Calculations on RhPdIn$_{2}$ (space group P4/mmm) (initialized in form 1 of P4/mmm) with LAK yield a density of states within about 0.4 eV of the Fermi level of 0.402 states/eV per atom. Calculations on Ta$_{7}$Co$_{6}$ (space group R-3m) (-1% (0001) biaxial strain) with GGA-PBEsol yield a density of states within about 0.4 eV of the Fermi level of 1.045 states/eV per atom, an energy relative to the unstrained cell of 4.187 meV/atom and a mean in-plane stress, positive in tension of -4.731 GPa. Calculations on YTaBi$_{2}$O$_{8}$ (space group Cmmm) with HSE06 yield a density of states within about 0.4 eV of the Fermi level of 0.132 states/eV per atom. With r²SCAN, we obtain for Rh$_{2}$Co (space group C2/m) a density of states within about 0.4 eV of the Fermi level of 1.112 states/eV per atom, a spin polarisation near the Fermi level of -8.74 % and a largest spin moment on one atom of 2.165 μB. With OFR2, we obtain for MnFe$_{15}$ (space group Pm-3m) a density of states within about 0.4 eV of the Fermi level of 0.856 states/eV per atom, a spin polarisation near the Fermi level of 36.35 % and a largest spin moment on one atom of 2.457 μB. With TM, we obtain for CuClI (space group P-1) (ordered P-1 structure with 54% unlike-atom pairs) a density of states within about 0.4 eV of the Fermi level of 0.531 states/eV per atom. Calculations on Sr$_{4}$Ir$_{4}$Ga$_{2}$PbGe (space group I4mm) with r²SCAN yield a density of states within about 0.4 eV of the Fermi level of 0.465 states/eV per atom. With r²SCAN, we obtain for VNi$_{3}$Se$_{4}$ (space group P-43m) a density of states within about 0.4 eV of the Fermi level of 0.861 states/eV per atom. Calculations on KBaMo$_{6}$Se$_{6}$ (space group P-6) (with the lattice vectors of KBaMo$_{6}$Te$_{6}$) with r2SCAN+SOC yield a density of states within about 0.4 eV of the Fermi level of 0.313 states/eV per atom. Calculations on ordered BaSn$_{0.75}$Ge$_{2.25}$ (space group Cm) (ε_[001] = +0.8%, uniaxial) with HSE06 yield a density of states within about 0.4 eV of the Fermi level of 0.349 states/eV per atom, an energy relative to the unstrained cell of 0.390 meV/atom and a uniaxial stress, positive in tension of 0.530 GPa. With SOGGA11, we obtain for copper germanium telluride (space group Cm) a density of states within about 0.4 eV of the Fermi level of 0.403 states/eV per atom. Calculations on SrCaPdNiAs4 (space group P1) (-0.5% uniaxial strain along [100]) with GGA-PBEsol yield a density of states within about 0.4 eV of the Fermi level of 0.372 states/eV per atom, an energy relative to the unstrained cell of 0.131 meV/atom and a uniaxial stress, positive in tension of -0.309 GPa. With r2SCAN+SOC, we obtain for TaWNb$_{2}$Si$_{4}$P$_{4}$ (space group I4mm) a density of states within about 0.4 eV of the Fermi level of 0.216 states/eV per atom. With BEEF-vdW, we obtain for FeIn$_{2}$SnO$_{6}$ (space group R-3) (spin-unpolarized) a density of states within about 0.4 eV of the Fermi level of 0.668 states/eV per atom and an energy relative to the ferromagnetic start of 858.2 meV per Fe atom. With OFR2, we obtain for ScHf$_{2}$Cr$_{9}$ (space group R-3m) a density of states within about 0.4 eV of the Fermi level of 0.826 states/eV per atom. Calculations on Ge6Si5C3 (space group Cm) (at 4 GPa) with GGA-PBEsol yield a density of states within about 0.4 eV of the Fermi level of 0.101 states/eV per atom. With vdW-DF, we obtain for MnNiSn (space group Cmcm) a density of states within about 0.4 eV of the Fermi level of 0.685 states/eV per atom, a spin polarisation near the Fermi level of -37.60 % and a largest spin moment on one atom of 3.476 μB. With MS-PBEl, we obtain for Sr$_{5}$Ga$_{5}$Sn (space group P-6m2) a density of states within about 0.4 eV of the Fermi level of 0.353 states/eV per atom. With SOGGA, we obtain for Mn$_{3}$NbIn$_{8}$ (space group P3m1) (at p = 10 GPa) a density of states within about 0.4 eV of the Fermi level of 0.473 states/eV per atom, a spin polarisation near the Fermi level of -13.57 % and a largest spin moment on one atom of 3.721 μB. With rev-vdW-DF2, we obtain for ZrPt$_{4}$S$_{4}$Se$_{6}$ (space group P3m1) a density of states within about 0.4 eV of the Fermi level of 0.233 states/eV per atom. Calculations on TaWCo$_{4}$ (space group P-3m1) with rMGGAC yield a density of states within about 0.4 eV of the Fermi level of 1.376 states/eV per atom. With GGA-PBEsol, we obtain for VW$_{4}$Ge$_{3}$ (space group I4/mcm) (+1.5% (001) biaxial strain) (remark: doubtful: the average over energy may be far from the value at the Fermi level itself, and can even change the other way) a density of states within about 0.4 eV of the Fermi level of 0.540 states/eV per atom. Calculations on Ge5Si3C6 (space group Cm) (+2% biaxial strain in the (001) plane) with GFN1-xTB (tight binding) yield a density of states within about 0.4 eV of the Fermi level of 0.071 states/eV per atom. With r²SCAN, we obtain for HfVW2O10 (space group Cm) a density of states within about 0.4 eV of the Fermi level of 0.124 states/eV per atom, a spin polarisation near the Fermi level of 76.08 % and a largest spin moment on one atom of 0.729 μB. Calculations on orthorhombic URe$_{2}$ (+1% (001) biaxial strain) with r²SCAN yield a density of states within about 0.4 eV of the Fermi level of 1.502 states/eV per atom, an energy relative to the unstrained cell of 3.546 meV/atom and a mean in-plane stress, positive in tension of 2.863 GPa. Calculations on MgCd$_{3}$Ta$_{2}$Pd$_{18}$ (space group I4mm) with HSE12s yield a density of states within about 0.4 eV of the Fermi level of 0.383 states/eV per atom. Calculations on Ta$_{2}$Re$_{2}$S$_{3}$Te$_{5}$ (space group P3m1) with rVV10 yield a density of states within about 0.4 eV of the Fermi level of 0.763 states/eV per atom. With vdW-DF-cx, we obtain for Hf$_{2}$Zr$_{2}$Se$_{7}$Te (space group Cm) (at p = 6 GPa) a density of states within about 0.4 eV of the Fermi level of 0.187 states/eV per atom. With r²SCAN, we obtain for RhCo$_{3}$Ni$_{2}$Ga$_{6}$ (space group I4/mmm) (+1.5% (110) biaxial strain) a density of states within about 0.4 eV of the Fermi level of 0.344 states/eV per atom, a spin polarisation near the Fermi level of 9.15 %, a largest spin moment on one atom of 1.184 μB, an energy relative to the unstrained cell of 3.278 meV/atom and a mean in-plane stress, positive in tension of 2.857 GPa. With HSE06, we obtain for ordered In$_{0.25}$Al$_{0.75}$As (space group Pmmm) a density of states within about 0.4 eV of the Fermi level of 0.343 states/eV per atom. Calculations on LaInBi$_{2}$ (space group P6/mmm) (with the lattice vectors of LaGaBi$_{2}$) with GGA-PBEsol (remark: doubtful) yield a density of states within about 0.4 eV of the Fermi level of 0.266 states/eV per atom. Calculations on MnCoPd2Ni8 (space group I4mm) with GGA-PBEsol yield a density of states within about 0.4 eV of the Fermi level of 1.388 states/eV per atom, a spin polarisation near the Fermi level of -44.45 % and a largest spin moment on one atom of 3.201 μB.